At the GGA-PBEsol level, iridium on the cobalt site in C15 TaCo₂ (Fd-3m, No. 227) (sublattice concentration 1/16) shows an energy of substitution of -0.24 eV.
At the r2SCAN meta-GGA level, calcium on the tin site in L12 Pt₃Sn (Pm-3m, No. 221) (sublattice concentration 1/8) shows an energy of substitution of -1.11 eV.
At the r2SCAN meta-GGA level, Ti substituting for Sc (5-fold site) in Sc3AlO6 (C2/m) (1 in 12) shows an energy of substitution of 1.97 eV.
According to rVV10, nitrogen on the carbon site (site 2 of 2) in beta-niobium hemicarbide (sublattice concentration 1/9) (remark: doubtful: it includes the strain energy of another functional's geometry) has an energy of substitution of -1.47 eV.
According to HSE06 hybrid DFT, iron on the gallium site in hexagonal gallium monosulfide (sublattice concentration 1/16) (remark: doubtful: it includes the strain energy of another functional's geometry) has an energy of substitution of 1.28 eV.
At the r2SCAN meta-GGA level, calcium on the ytterbium site (site 1 of 3) in Yb₇Au₃ (P6₃mc, No. 186) (sublattice concentration 1/28) (remark: doubtful) shows an energy of substitution of 0.19 eV.
At the MACE-MPA-0 (machine-learned potential) level, Mo substituting for W in CrWN2 (Cm) (1 in 8) shows an energy of substitution of -0.17 eV.
According to GGA-PBEsol, Co substituting for Cu in Ta4CuGa (I422) (1 in 4) has an energy of substitution of -0.57 eV.
According to MACE-MPA-0 (machine-learned potential), Ge substituting for As (next to 1 Al and 3 Ga) in Ga2Al2N3As (P1) (1 in 4) has an energy of substitution of 1.07 eV.
According to SevenNet-0 (machine-learned potential), tin on the aluminum site (next to 4 Rh and 4 Ru) in Ru₃RhAl₄ (P4/mmm, No. 123) (sublattice concentration 1/16) has an energy of substitution of 1.23 eV.
At the GGA-PBEsol level, Bi substituting for Co in B20 CoSi (P213) (1 in 16) shows an energy of substitution of 8.19 eV.
At the SevenNet-l3i5 (machine-learned potential) level, bismuth on the niobium site (6-fold site) in hexagonal perovskite Ba₅Nb₄O₁₅ (sublattice concentration 1/4) shows an energy of substitution of 6.79 eV.
At the HSE06 hybrid DFT level, arsenic on the selenium site in Pb₄SSeTe₂ (R-3m, No. 166) (sublattice concentration 1/4) (remark: doubtful) shows an energy of substitution of 1.80 eV.
According to PET-MAD-S 1.6 (machine-learned potential), substitutional tin in fcc copper (sublattice concentration 1/27) has an energy of substitution of 0.59 eV.
At the r2SCAN+SOC level, tin on the arsenic site in Sc₄PAsSb₂ (P2/m, No. 10) (sublattice concentration 1/4) (remark: doubtful: it includes the strain energy of another functional's geometry) shows an energy of substitution of 2.52 eV.
According to MS-PBEl, chlorine on the fluorine site (next to 1 Sn) in Rb₂PbSnF₆ (R3, No. 146) (sublattice concentration 1/24) (remark: doubtful: it includes the strain energy of another functional's geometry) has an energy of substitution of 1.64 eV.
At the MACE-MPA-0 (machine-learned potential) level, Pd substituting for Ca in CaGeO3 perovskite (Pnma) (1 in 8) shows an energy of substitution of 7.74 eV.
At the r2SCAN+SOC level, cadmium on the calcium site in Ca₂Pd₆As₃ (P31m, No. 157) (sublattice concentration 1/6) (remark: doubtful: it includes the strain energy of another functional's geometry) shows an energy of substitution of 2.73 eV.
At the r2SCAN meta-GGA level, silicon on the phosphorus site (site 3 of 4) in InAl₆P₄As₃ (R3m, No. 160) (sublattice concentration 1/12) shows an energy of substitution of 2.55 eV.
According to r2SCAN meta-GGA, rhodium on the molybdenum site in D019 MoCo₃ (P6₃/mmc, No. 194) (sublattice concentration 1/6) (remark: doubtful: it includes the strain energy of another functional's geometry) has an energy of substitution of 0.27 eV.
According to DFT-LDA, silver on the aluminum site in CsCl-type nickel monoaluminide (sublattice concentration 1/16) (remark: doubtful: it includes the strain energy of another functional's geometry) has an energy of substitution of 1.77 eV.
According to SG4, boron on the carbon site (next to 4 W) in W₂TiSiC₄ (P3m1, No. 156) (sublattice concentration 1/16) (remark: doubtful: it includes the strain energy of another functional's geometry) has an energy of substitution of 0.48 eV.
At the r2SCAN meta-GGA level, antimony on the tin site in Sc₆PtSn₂ (P31m, No. 157) (sublattice concentration 1/12) shows an energy of substitution of -0.62 eV.
At the PET-OMat-S (machine-learned potential) level, silicon on the indium site in Mg₂AgInSe₄ (I-42m, No. 121) (sublattice concentration 1/5) shows an energy of substitution of 1.12 eV.
According to HSE06 hybrid DFT, tin on the indium site (11-fold site) in Pt₂In₃ (P-3m1, No. 164) (sublattice concentration 1/18) has an energy of substitution of 0.31 eV.
According to GGA-PBEsol, lead on the tin site in Li₂HgSnTe₄ (I-42m, No. 121) (sublattice concentration 1/4) has an energy of substitution of 0.61 eV.
According to HSE06+D3(BJ), selenium on the tellurium site (site 5 of 5) in Bi₄STe₅ (P1, No. 1) (sublattice concentration 1/15) (remark: doubtful: it includes the strain energy of another functional's geometry) has an energy of substitution of -0.24 eV.
At the r2SCAN-L level, phosphorus on the sulfur site in titanium disulphide (TiS₂) (I4₁/amd, No. 141) (sublattice concentration 1/32) (remark: doubtful: it includes the strain energy of another functional's geometry) shows an energy of substitution of 2.33 eV.
At the GGA-PBEsol level, iodine on the tellurium site (site 3 of 3) in Cd₄ZnSe₂Te₃ (C2, No. 5) (sublattice concentration 1/9) shows an energy of substitution of 0.62 eV.
At the PET-OMat-S (machine-learned potential) level, selenium on the tin site in Cu₂SnTe₃ (Cm, No. 8) (sublattice concentration 1/5) shows an energy of substitution of 1.12 eV.
At the PET-OMat-S+D3(BJ) (machine-learned potential) level, titanium on the zirconium site in Hf₂ZrS₄Se₂ (P1, No. 1) (sublattice concentration 1/4) shows an energy of substitution of 0.91 eV.
At the PET-OMAD-S (machine-learned potential) level, copper on the zinc site in MoZn₆ (Fm-3m, No. 225) (sublattice concentration 1/24) shows an energy of substitution of 0.67 eV.